First-principles data

CaBaS₂O₈ in No. 148
functional: DFT-PBEsol
conduction-band effective mass: 0.49 m₀

Pb5ZnS5Te in Cm
functional: DFT-HSE06
conduction-band effective mass: 0.44 m₀